{"formula": "C13H11BrO5", "sg": "P-1", "xc": "r²SCAN+rVV10", "electron effective mass at 6° from the normal to the ac plane [m_0]": 1.2, "effective electron mass at 6° to the [101] direction [m_0]": 5.6, "m_e* at 23° from a [m_0]": 23}
{"formula": "C13H11ClO3", "sg": "P21", "xc": "r²SCAN+rVV10", "average volume of carbon atoms by Bader partitioning [Å^3]": 9.3, "average volume of hydrogen atoms by Bader partitioning [Å^3]": 6.2, "average volume of oxygen atoms by Bader partitioning [Å^3]": 15.1, "average volume of chlorine atoms by Bader partitioning [Å^3]": 29.6}
{"formula": "CuPt2Pd6", "sg": "C2/m", "xc": "r2SCAN", "calculated fundamental gap including spin–orbit effects [eV]": 0.00}
{"formula": "Pd7Pt3", "sg": "C2/m", "xc": "r2SCAN", "distance between nearest palladium atoms [angstrom]": 2.76, "Pd–Pt nearest-neighbor distance [angstrom]": 2.76, "distance between nearest platinum atoms [angstrom]": 2.76}
{"formula": "La5SbS4", "sg": "I4/mmm", "xc": "r²SCAN+rVV10", "unscreened Drude ħω_p [eV]": 4.44, "lowest unscreened intraband plasma energy over electric-field directions [eV]": 4.12, "energy of the lowest plasmon mode [eV]": 11.59, "absorptance averaged over the solar spectrum in the opaque limit [%]": 50, "daylight transmission at 10 nm thickness [%]": 66, "width of the hyperbolic frequency range [eV]": 0.00}
{"formula": "KBe4(BO3)3", "sg": "P2/c", "xc": "r2SCAN", "K_0 [GPa]": 117}
{"formula": "SnPd2Li", "sg": "Fm-3m", "xc": "r2SCAN", "Re ε_r at 633 nm wavelength": -7.4, "ε″(633 nm)": 4.2}
{"formula": "Ni2Te3O8", "sg": "C2/c", "xc": "r²SCAN+U", "m_e* [m_0]": 2.50}
{"formula": "ScRb2Si4O10F", "sg": "I4/m", "xc": "r2SCAN", "abs(C_Q) for Sc [MHz]": 19.7, "highest-frequency Sc NQR line [MHz]": 4.22, "EFG V_zz (Si) [×10²¹ V/m²]": -3.40, "asymmetry parameter of the electric field gradient at Si": 0.19}
{"formula": "LiKCsCl3", "sg": "Cmcm", "xc": "HSE06", "calculated minimum direct band gap [eV]": 6.53, "calculated fundamental gap including spin–orbit effects [eV]": 6.50}
{"formula": "Mn9Nb2Ta", "sg": "R-3m", "xc": "r2SCAN", "ρλ along the worst axis [×10⁻¹⁶ Ω m²]": 42.5}
{"formula": "ZnCu2SiSeS3", "sg": "Cm", "xc": "r2SCAN", "K_0 [GPa]": 84}
{"formula": "Cr2LiN3", "sg": "Cmcm", "xc": "r2SCAN", "volume per atom [Å^3/atom]": 10}
{"formula": "beta-ZnB4O7", "xc": "r2SCAN", "elastic constant C44 [GPa]": 165, "elastic constant C55 [GPa]": 114, "elastic constant C66 [GPa]": 123}
{"formula": "CuPt3Ni2", "sg": "P4/mmm", "xc": "r2SCAN", "imaginary dielectric function ε_2 (interband only) at 3 eV": 12, "imaginary dielectric function ε_2 (interband only) at 5 eV": 4.9}
{"formula": "Tl2PuO2Cl4", "sg": "C2/m", "xc": "r²SCAN+rVV10", "elastic constant C46 [GPa]": 1.4}
{"formula": "MnSc5", "sg": "C2/m", "xc": "r2SCAN", "elastic constant C46 [GPa]": -0.7}
{"formula": "Sn7Ce3", "sg": "Cmmm", "xc": "r2SCAN", "crystal density [g cm⁻³]": 7.56}
{"formula": "Pt2MoMg", "sg": "P4/mmm", "xc": "r2SCAN", "volume per atom [Å^3/atom]": 15}
{"formula": "PuUMn2O8", "sg": "Cmmm", "xc": "HSE06", "magnitude of the largest Mn magnetic moment within atomic spheres [μB]": 3.73, "magnitude of the largest Pu magnetic moment within atomic spheres [μB]": 2.88, "magnitude of the largest U magnetic moment within atomic spheres [μB]": 0.17, "magnitude of the largest O magnetic moment within atomic spheres [μB]": 0.17}
{"formula": "GaCuPdMg3Y3", "sg": "P-6", "xc": "r2SCAN", "Mg–Cu nearest-neighbor distance [angstrom]": 2.69, "Mg–Ga nearest-neighbor distance [angstrom]": 2.92, "Mg–Pd nearest-neighbor distance [angstrom]": 2.96, "Y–Pd nearest-neighbor distance [angstrom]": 2.97}
{"formula": "Y8C3O", "sg": "R-3m", "xc": "r²SCAN+rVV10", "K_0 [GPa]": 74}
{"formula": "Ir2ZnS4", "sg": "Fd-3m", "xc": "GW (G0W0 from r²SCAN)", "calculated minimum direct band gap [eV]": 1.83, "quasiparticle weight at the valence band maximum": 0.76, "quasiparticle weight at the conduction band minimum": 0.78, "calculated fundamental gap including spin–orbit effects [eV]": 1.87, "calculated SOC-corrected minimum direct gap [eV]": 1.87}
{"formula": "BaBi5", "sg": "Cmmm", "xc": "r²SCAN+rVV10", "heat of formation [eV per atom]": -0.3}